r2SCAN+U predicts that PdF2-type NiF2 (space group Pa-3) has a field gradient Vzz (Ni) of 0.22 ×10²¹ V/m², a field gradient's asymmetry (Ni) of 0.35, a quadrupole coupling size (Ni) of 0.868 MHz, a highest NQR line (Ni) of 0.443 MHz, a field gradient Vzz (F) of -9.51 ×10²¹ V/m² and a field gradient's asymmetry (F) of 0.04.
r2SCAN predicts that GdCo₉Si₂ (space group I4₁/amd) has a field gradient Vzz (Gd) of 3.75 ×10²¹ V/m², a field gradient's asymmetry (Gd) of 0.00, a quadrupole coupling size (Gd) of 115 MHz, a highest NQR line (Gd) of 57.6 MHz, a field gradient Vzz (Si) of 2.27 ×10²¹ V/m² and a field gradient's asymmetry (Si) of 0.45.
r2SCAN+rVV10 gives ordered Ba₀.₂₅Ca₀.₇₅S (space group P4/mmm) a field gradient Vzz (Ba) of 7.50 ×10²¹ V/m², a field gradient's asymmetry (Ba) of 0.00, a quadrupole coupling size (Ba) of 42.8 MHz and a highest NQR line (Ba) of 21.4 MHz.
r2SCAN gives VMnB₄ (space group P6/mmm) a field gradient Vzz (V) of 1.40 ×10²¹ V/m², a field gradient's asymmetry (V) of 0.00, a quadrupole coupling size (V) of 1.76 MHz, a highest NQR line (V) of 0.377 MHz, a field gradient Vzz (Mn) of 2.45 ×10²¹ V/m² and a field gradient's asymmetry (Mn) of 0.00.
r2SCAN+rVV10 predicts that hexagonal potassium bismuthide (space group P6₃/mmc) has a field gradient Vzz (Bi) of 6.68 ×10²¹ V/m², a field gradient's asymmetry (Bi) of 0.00, a quadrupole coupling size (Bi) of 68.2 MHz and a highest NQR line (Bi) of 11.4 MHz.
r2SCAN predicts that MnNi₂InN (space group P4/mmm) has a field gradient Vzz (Mn) of -11.1 ×10²¹ V/m², a field gradient's asymmetry (Mn) of 0.00, a quadrupole coupling size (Mn) of 88.2 MHz, a highest NQR line (Mn) of 26.5 MHz, a field gradient Vzz (Ni) of 1.35 ×10²¹ V/m² and a field gradient's asymmetry (Ni) of 0.14.
r2SCAN gives Sc₂Rh₂O₇ (space group Fd-3m) a field gradient Vzz (Sc) of -4.30 ×10²¹ V/m², a field gradient's asymmetry (Sc) of 0.00, a quadrupole coupling size (Sc) of 22.9 MHz, a highest NQR line (Sc) of 4.91 MHz, a field gradient Vzz (Rh) of -6.91 ×10²¹ V/m² and a field gradient's asymmetry (Rh) of 0.00.
r2SCAN+rVV10 gives C10H8B2N4F4 (space group C2/m) a field gradient Vzz (B) of -0.50 ×10²¹ V/m², a field gradient's asymmetry (B) of 0.86, a quadrupole coupling size (B) of 0.495 MHz, a highest NQR line (B) of 0.276 MHz, a field gradient Vzz (F) of 14.8 ×10²¹ V/m² and a field gradient's asymmetry (F) of 0.04.
r2SCAN+rVV10 predicts that Rb₂IrCl₄F₂ (space group C2/m) has a field gradient Vzz (Rb) of 1.78 ×10²¹ V/m², a field gradient's asymmetry (Rb) of 0.15, a quadrupole coupling size (Rb) of 5.73 MHz, a highest NQR line (Rb) of 2.88 MHz, a field gradient Vzz (Cl) of 20.5 ×10²¹ V/m² and a field gradient's asymmetry (Cl) of 0.22.
r2SCAN gives L12 YbIn₃ a field gradient Vzz (Yb) of 0.00 ×10²¹ V/m², a field gradient Vzz (In) of 9.25 ×10²¹ V/m², a field gradient's asymmetry (In) of 0.00, a quadrupole coupling size (In) of 173 MHz and a highest NQR line (In) of 28.8 MHz.
r2SCAN predicts that ErRh₂B₂C (space group I4/mmm) has a field gradient Vzz (Rh) of 12.7 ×10²¹ V/m², a field gradient's asymmetry (Rh) of 0.00, a field gradient Vzz (B) of -1.48 ×10²¹ V/m², a field gradient's asymmetry (B) of 0.00, a quadrupole coupling size (B) of 1.46 MHz and a highest NQR line (B) of 0.728 MHz.
r2SCAN+rVV10 predicts that C₂₂H₂₆F₄I₂N₄O₂ (space group P-1) has a field gradient Vzz (O) of -14.7 ×10²¹ V/m², a field gradient's asymmetry (O) of 0.38, a quadrupole coupling size (O) of 9.12 MHz, a highest NQR line (O) of 2.66 MHz, a field gradient Vzz (I) of 121 ×10²¹ V/m² and a field gradient's asymmetry (I) of 0.01.
r2SCAN gives BaPd₂Al (space group Pmmn) a field gradient Vzz (Ba) of -14.0 ×10²¹ V/m², a field gradient's asymmetry (Ba) of 0.37, a quadrupole coupling size (Ba) of 79.9 MHz, a highest NQR line (Ba) of 40.8 MHz, a field gradient Vzz (Pd) of 10.1 ×10²¹ V/m² and a field gradient's asymmetry (Pd) of 0.43.
r2SCAN+rVV10 gives La8Ir3PdTe4 (space group R-3m) a field gradient Vzz (Pd) of -2.51 ×10²¹ V/m², a field gradient's asymmetry (Pd) of 0.00, a quadrupole coupling size (Pd) of 40.0 MHz and a highest NQR line (Pd) of 12.0 MHz.
r2SCAN predicts that Cs₂H₆TeO₆Cl₂ (space group P2₁/c) has a field gradient Vzz (Cs) of 4.18 ×10²¹ V/m², a field gradient's asymmetry (Cs) of 0.69, a quadrupole coupling size (Cs) of 0.347 MHz, a highest NQR line (Cs) of 0.071 MHz, a field gradient Vzz (Te) of -5.10 ×10²¹ V/m² and a field gradient's asymmetry (Te) of 0.53.
r2SCAN gives GaSbO₄ (gallium antimonate) (space group P2₁/c) a field gradient Vzz (Ga) of -3.58 ×10²¹ V/m², a field gradient's asymmetry (Ga) of 0.22, a quadrupole coupling size (Ga) of 14.8 MHz, a highest NQR line (Ga) of 7.47 MHz, a field gradient Vzz (Sb) of -12.4 ×10²¹ V/m² and a field gradient's asymmetry (Sb) of 0.15.
r2SCAN+rVV10 predicts that BaNiBiAs (space group P4/nmm) has a field gradient Vzz (As) of 0.48 ×10²¹ V/m², a field gradient's asymmetry (As) of 0.00, a quadrupole coupling size (As) of 3.61 MHz and a highest NQR line (As) of 1.81 MHz.
r2SCAN gives Mn₅Al (space group Cmmm) a field gradient Vzz (Al) of -0.27 ×10²¹ V/m², a field gradient's asymmetry (Al) of 0.05, a quadrupole coupling size (Al) of 0.951 MHz and a highest NQR line (Al) of 0.285 MHz.
r2SCAN+U gives Sr₉Co₂Mn₅O₂₁ (space group C2/c) a field gradient Vzz (Co) of -5.00 ×10²¹ V/m², a field gradient's asymmetry (Co) of 0.67, a quadrupole coupling size (Co) of 50.8 MHz and a highest NQR line (Co) of 10.4 MHz.
r2SCAN gives Y₅Mg₄In (space group P4/mmm) a field gradient Vzz (In) of -6.62 ×10²¹ V/m², a field gradient's asymmetry (In) of 0.00, a quadrupole coupling size (In) of 124 MHz and a highest NQR line (In) of 20.6 MHz.
r2SCAN+rVV10 gives C₉H₁₁FN₂O₅ (space group P2₁) a field gradient Vzz (F) of 28.0 ×10²¹ V/m² and a field gradient's asymmetry (F) of 0.00.
r2SCAN+U gives Y₂CoAlO₆ (space group P2₁/c) a field gradient Vzz (Y) of -6.74 ×10²¹ V/m², a field gradient's asymmetry (Y) of 0.24, a field gradient Vzz (Co) of 0.84 ×10²¹ V/m², a field gradient's asymmetry (Co) of 0.33, a quadrupole coupling size (Co) of 8.53 MHz and a highest NQR line (Co) of 1.81 MHz.
r2SCAN+rVV10 predicts that YBiOS₂ (space group P4/nmm) has a field gradient Vzz (O) of 0.66 ×10²¹ V/m², a field gradient's asymmetry (O) of 0.00, a quadrupole coupling size (O) of 0.408 MHz and a highest NQR line (O) of 0.122 MHz.
r2SCAN predicts that CaScPt₂ (space group P4/mmm) has a field gradient Vzz (Ca) of -1.52 ×10²¹ V/m², a field gradient's asymmetry (Ca) of 0.00, a quadrupole coupling size (Ca) of 1.49 MHz, a highest NQR line (Ca) of 0.320 MHz, a field gradient Vzz (Sc) of 0.91 ×10²¹ V/m² and a field gradient's asymmetry (Sc) of 0.00.
r2SCAN+rVV10 predicts that C₁₅H₁₃FO₂ (space group P-1) has a field gradient Vzz (F) of 27.8 ×10²¹ V/m² and a field gradient's asymmetry (F) of 0.01.
r2SCAN gives ZrAlSb₂ (space group Amm2) a field gradient Vzz (Zr) of 1.64 ×10²¹ V/m², a field gradient's asymmetry (Zr) of 0.66, a quadrupole coupling size (Zr) of 6.98 MHz, a highest NQR line (Zr) of 1.95 MHz, a field gradient Vzz (Al) of 2.23 ×10²¹ V/m² and a field gradient's asymmetry (Al) of 0.97.
r2SCAN+rVV10 gives Y₈NTe₃S₃ (space group R-3m) a field gradient Vzz (N) of -0.23 ×10²¹ V/m², a field gradient's asymmetry (N) of 0.00, a quadrupole coupling size (N) of 0.115 MHz, a highest NQR line (N) of 0.087 MHz, a field gradient Vzz (Te) of 8.10 ×10²¹ V/m² and a field gradient's asymmetry (Te) of 0.40.
r2SCAN gives YScPdCu (space group Amm2) a field gradient Vzz (Pd) of -10.3 ×10²¹ V/m², a field gradient's asymmetry (Pd) of 0.48, a quadrupole coupling size (Pd) of 164 MHz, a highest NQR line (Pd) of 47.3 MHz, a field gradient Vzz (Cu) of 3.75 ×10²¹ V/m² and a field gradient's asymmetry (Cu) of 0.54.
r2SCAN+U gives Ba2YNpO6 (space group C2/m) a field gradient Vzz (Ba) of -6.04 ×10²¹ V/m², a field gradient's asymmetry (Ba) of 0.63, a quadrupole coupling size (Ba) of 34.5 MHz, a highest NQR line (Ba) of 18.3 MHz, a field gradient Vzz (Y) of -1.62 ×10²¹ V/m² and a field gradient's asymmetry (Y) of 0.25.
r2SCAN predicts that KGdPdO₃ (space group C2/m) has a field gradient Vzz (K) of -1.21 ×10²¹ V/m², a field gradient's asymmetry (K) of 0.28, a quadrupole coupling size (K) of 1.77 MHz, a highest NQR line (K) of 0.895 MHz, a field gradient Vzz (Gd) of -10.9 ×10²¹ V/m² and a field gradient's asymmetry (Gd) of 0.64.
r2SCAN predicts that HfZrTiAg (space group P4mm) has a field gradient Vzz (Hf) of 5.98 ×10²¹ V/m², a field gradient's asymmetry (Hf) of 0.00, a quadrupole coupling size (Hf) of 488 MHz, a highest NQR line (Hf) of 104 MHz, a field gradient Vzz (Zr) of -2.07 ×10²¹ V/m² and a field gradient's asymmetry (Zr) of 0.00.
r2SCAN gives Ca2RuInN (space group P4/mmm) a field gradient Vzz (Ca) of 3.37 ×10²¹ V/m², a field gradient's asymmetry (Ca) of 0.94, a quadrupole coupling size (Ca) of 3.33 MHz, a highest NQR line (Ca) of 0.645 MHz, a field gradient Vzz (Ru) of -14.6 ×10²¹ V/m² and a field gradient's asymmetry (Ru) of 0.00.